Calculated properties

When Ag2AlSr (space group R3m, #160) (lattice fixed to that of SrAg2Zn) is calculated with r²SCAN, the ⟨dNN⟩ is 2.805 Å and the mean bond length between the Al site and its 10 nearest neighbours is 2.987 Å.
We ran SevenNet-l3i5 (machine-learned potential) on CaGaH5 (space group P2_1, #4) (+3% (001) biaxial strain) and found that its average volume per atom is 11.1 Å³/atom.
When NiV (space group Pm-3m, #221) is calculated with vdW-DF2, the DOS within ~0.2 eV of EF is 1.763 states/eV per atom, the mean Fermi velocity ⟨vF⟩ is 2.534 10⁵ m/s, the spin polarization around the Fermi energy is 3.09 % and the largest atomic spin magnetic moment is 0.810 μ_B.
We ran B3LYP on Hg4MgSeTe4 (space group R3m) and found that its calculated lowest direct bandgap is 0.266 eV.
We ran TPSS on CdGa4O8Zn (space group F-43m, #216) (remark: doubtful: it includes the strain energy of another functional's geometry) and found that its energy relative to the composition-weighted average of ZnGa2O4 and CdGa2O4 in their Fd-3m forms is 14.13 meV per atom.
We ran r²SCAN on AgAuTeY2 (space group P-6m2, #187) and found that its elastic tensor component C33 is 78.50 GPa, its elastic tensor component C44 is 1.23 GPa, its Hill-averaged Poisson ratio is 0.453, its longitudinal acoustic velocity (polycrystalline average) is 3.152 km/s, its polycrystalline transverse sound velocity is 0.921 km/s and its Debye temperature from elastic wave velocities is 104.6 K.
When BiCdNa (space group F-43m, #216) is calculated with r²SCAN, the average volume per atom is 29.8 Å³/atom.
We ran LDA on SSeSn4Te4 (space group P2/m, #10) (remark: doubtful: it includes the strain energy of another functional's geometry) and found that its energy relative to the composition-weighted average of Sn2Te2Se and Sn2Te2S in their R-3m forms is 2.266 meV per atom.
We ran TASK on BiLi2Rb (space group Fm-3m, #225) and found that its electron band mass is 0.16 m0.
When CaZn3S2Se2 (space group R3m) is calculated with r²SCAN, the density ρ is 4.037 g/cm^3, the ⟨dNN⟩ is 2.437 Å, the unit cell dimension a is 3.997 Å, the cell length c is 40.87 Å and the mean bond length between the Ca site and its 4 nearest neighbours is 2.714 Å.
When Cs2F6Pb (space group P-3m1, #164) is calculated with HSE06+BSE, the Eb (lowest direct exciton) is 2.946 eV, the excitation energy of the lowest-lying bright excitonic state is 3.562 eV and the n(589 nm) with excitonic effects is 1.627.
We ran PBEsol on Cu2In2MgS5 (space group Cm, #8) (+3% (010) biaxial strain) and found that its lowest ω_opt(Γ) (< 0 if imaginary) is 48.87 1/cm.
When strontium yttrium niobate (Sr2YNbO6) (space group C2/m, #12) is calculated with PBEsol, the lowest ω_opt(Γ) (< 0 if imaginary) is 67.41 1/cm, the average electronic part of the relative permittivity is 4.657 and the mean long-wavelength refractive index is 2.158.
We ran PET-MAD-S 1.6 (machine-learned potential) on BiCsF6K2 (space group R3, #146) and found that its lowest ω_opt(Γ) (< 0 if imaginary) is 57.31 1/cm.
We ran HSE06 on HgMgP4Sn2 (space group I-4, #82) and found that its calculated band gap Eg is 1.31 eV.
When LaNi2ScSn2 (space group P-3m1, #164) is calculated with LDA, the DOS within ~0.2 eV of EF is 0.522 states/eV per atom.
When Re4S4SeTe3 (space group R3m, #160) (+0.5% (0001) biaxial strain) is calculated with rMS-RPBEl, the average volume per atom is 21.2 Å³/atom.
We ran SevenNet-l3i5 (machine-learned potential) on Au2MoPt2 (space group P-3m1, #164) and found that its formation energy is -0.06 eV atom⁻¹.
When AsGaIn4Sb4 (space group R3m, #160) (pressure: 1.5 GPa) is calculated with v2-sregTM, the DOS within ~0.2 eV of EF is 0.036 states/eV per atom.
When As2Ga4PSb (space group I-4, #82) (uniaxial strain ε = -2% along [110]) is calculated with r²SCAN, the total energy per atom referenced to zero strain is 3.595 meV per atom and the applied uniaxial stress (σ > 0 for tension) is -2.481 GPa.
When Ru4NiRh3P4 (space group P-43m) is calculated with HSEsol, the average volume per atom is 13.2 Å³/atom.
When Al5TaTi2 (space group Pmm2, #25) is calculated with r²SCAN+rVV10, the formation energy is -0.40 eV atom⁻¹.
When CdHgSTe (space group R3m, #160) (-3.6% (10-10) biaxial strain, out-of-plane dimension fixed) is calculated with HISS, the calculated lowest direct bandgap is 0.190 eV, the total energy per atom referenced to zero strain is 30.97 meV per atom and the mean in-plane stress (negative in compression) is -4.958 GPa.
When AgCuGa2S2Se2 (space group P1, #1) is calculated with PBEsol, the polycrystalline transverse sound velocity is 2.251 km/s and the Debye temperature from elastic wave velocities is 272.0 K.